Calculated properties

ClF₃ on α-cristobalite SiO₂(101) with 2.4 trimethylsiloxy and 2.4 OH groups per nm², adsorbed as the whole molecule, 0.61 per square nanometre / r2SCAN+rVV10 (remark: distant slab atoms move, so it may depend on the cell's size; one of several forms of this termination; at best metastable, as a reacted form is lower in r2SCAN+rVV10) / shortest donor-H-to-acceptor distance in O-H···F hydrogen bonds from the surface 1.77 Å / largest change in d(Cl–F) from the free to the adsorbed molecule 0.068 Å